Formula & Space group & Case & Theory & Remark & Result \\
\hline
NbSiSb & P4/nmm & (101) surface, 6.6 Å film & HSE & - & calculated VBM–CBM gap 0.00 eV \\
CrRh₂Se₄ & P-1, No. 2 & Rh-site Mn, substituted fraction x = 1/8 & PET-OMat-S (machine-learned potential) & - & energy of substitution -0.27 eV \\
GaBiTe₂ (10-10) & R-3m, No. 166 & slab thickness = 7.6 Å & MS2 & - & E_vac − E_VBM 4.71 eV \\
monoclinic InVO4 & C2/m & Ge substituting for O (site 4 of 5), 1 in 16 & HSE & - & unit-cell parameter a 11.07 Å; b-axis length 9.108 Å; lattice parameter c 7.034 Å; mean separation between the doped site and its nearest neighbour (NN) 1.878 Å; per-atom volume change ΔV/V0 3.282 % \\
ordered Hf₁.₅Ti₂.₅Zn & Amm2, No. 38 & - & GGA-PBEsol & doubtful: it relaxed to a cell whose proportions differ from the given one's by over 8% & ΔHf -0.06 eV per atom \\
TaV2Ga & P4/mmm & Sn substituting for Ga, 12.5% Sn & GGA-PBEsol & - & D(E) averaged from about 0.4 eV below to about 0.4 eV above EF 0.853 states/eV per atom \\
Al₈PAs₅Sb₂ & Pm, No. 6 & neutral Al self-interstitial, 48-atom simulation cell & LAK & doubtful & net spin magnetic moment per cell 0.250 μB; largest on-site spin moment 0.011 μB \\
Ag4SbSe4 & C2/m & (110) surface, 11.0 Å film & GGA-PBEsol & - & D(E) averaged from about 0.2 eV below to about 0.2 eV above EF 0.314 states/eV per atom \\